Simulation summary

* low quartz (SiO2), N_O–Cu_i, charge +1, spin 1/2, about C1 symmetry, nucleus: O with 2 Si at 1.64 to 1.67 Å and 1 Cu at 2.20 Å, 2.2 Å from the atom with the most spin: DD-PBE0 on HSE06 geometries isotropic ¹⁷O hyperfine coupling a -22.3 MHz, axial ¹⁷O hyperfine coupling b (A∥ = a + 2b) -3.97 MHz, net spin on the atom (in its Voronoi cell) 0.018 electrons
* monoclinic HfO2 (P21/c, No. 14), Fe_Hf defect, charge -2, spin 2, about C1 symmetry, nucleus: O with 3 Hf at 2.08 to 2.19 Å and 1 Fe at 2.31 Å, 2.31 Å from the atom with the most spin: r²SCAN on HSE06 geometries (remark: in a test radical the isotropic part was over 25% off the all-electron value) isotropic ¹⁷O hyperfine coupling a -7.59 MHz, axial ¹⁷O hyperfine coupling b (A∥ = a + 2b) -1.88 MHz
* Ga1 In1 O4 Zn1 (P2/m, No. 10), P_O defect, Ga and Zn ordered in rows, charge +2, spin 1/2, on the O site with 2 Ga and 2 Zn at a mean 2.03 Å, about C1 symmetry, nucleus: O with 2 Ga at 1.94 to 1.96 Å and 2 Zn at 1.99 to 2.07 Å, 3.26 Å from the atom with the most spin: r²SCAN on HSE06 geometries (remark: this charge is never the stable one; in a test radical the isotropic part was over 25% off the all-electron value) isotropic ¹⁷O hyperfine coupling a -23.9 MHz, axial ¹⁷O hyperfine coupling b (A∥ = a + 2b) -8.45 MHz
* alpha-Al2O3, Cr_Al defect, charge 0, spin 3/2, about C3 symmetry, nucleus: O with 3 Al at 1.84 to 1.96 Å and 1 Cr at 1.94 Å, 1.94 Å from the atom with the most spin, mean of 3 alike: DFT-HSE06 isotropic ¹⁷O hyperfine coupling a 2.11 MHz, axial ¹⁷O hyperfine coupling b (A∥ = a + 2b) 1.52 MHz, quadrupole coupling eQVzz/h of ¹⁷O 2.44 MHz, field-gradient asymmetry η 0.57, net spin on the atom (in its Voronoi cell) 0.033 electrons, net s spin on the atom (in its PAW sphere) -0.001 electrons
* wurtzite ZnO (P63mc, No. 186), F_O–V_Zn, charge 0, spin 1/2, about C1 symmetry, nucleus: O with 4 Zn at 1.95 to 1.99 Å, 3.01 Å from the atom with the most spin: PBEsol on HSE06 geometries isotropic ¹⁷O hyperfine coupling a -1.00 MHz, axial ¹⁷O hyperfine coupling b (A∥ = a + 2b) -6.77 MHz, quadrupole coupling eQVzz/h of ¹⁷O -0.55 MHz, net spin on the atom (in its Voronoi cell) 0.040 electrons
* HfZrO4 (Pc), interstitial O, polar orthorhombic phase, Hf and Zr in alternate (001) planes, charge +1, spin 1/2, about C1 symmetry, nucleus: O with 2 Zr at 2.13 to 2.32 Å and 2 Hf at 2.15 to 2.23 Å, 2.57 Å from the atom with the most spin: DD-PBE0 on HSE06 geometries (remark: this charge is never the stable one) isotropic ¹⁷O hyperfine coupling a -3.55 MHz, axial ¹⁷O hyperfine coupling b (A∥ = a + 2b) -2.75 MHz, quadrupole coupling eQVzz/h of ¹⁷O -1.17 MHz, net spin on the atom (in its Voronoi cell) 0.014 electrons
* rutile TiO2 (P42/mnm), vacancy of Ti, charge -3, spin 1/2, about C1 symmetry, nucleus: O with 3 Ti at 1.89 to 2.06 Å, 2.83 Å from the atom with the most spin: DD-PBE0 on HSE06 geometries (remark: this charge is never the stable one) isotropic ¹⁷O hyperfine coupling a -3.49 MHz, axial ¹⁷O hyperfine coupling b (A∥ = a + 2b) -4.39 MHz, quadrupole coupling eQVzz/h of ¹⁷O 1.62 MHz, net spin on the atom (in its Voronoi cell) 0.024 electrons
* monoclinic ZrO2 (P21/c), C on O's site, charge +2, spin 1, on the O site with 3 Zr at a mean 2.09 Å, about C1 symmetry, nucleus: O with 4 Zr at 2.15 to 2.28 Å, 2.67 Å from the atom with the most spin: DFT-HSE06 (remark: this charge is never the stable one; the ground state is unsure) isotropic ¹⁷O hyperfine coupling a -6.80 MHz, axial ¹⁷O hyperfine coupling b (A∥ = a + 2b) -2.45 MHz, quadrupole coupling eQVzz/h of ¹⁷O -0.53 MHz, field-gradient asymmetry η 0.48, net spin on the atom (in its Voronoi cell) 0.040 electrons, net s spin on the atom (in its PAW sphere) 0.002 electrons